Calculated properties

crystal	system	functional	theoretical band gap Eg [eV]
antifluorite beryllium carbide	biaxially strained by +0.8% in the (001) plane	DFT (PBEsol)	0.95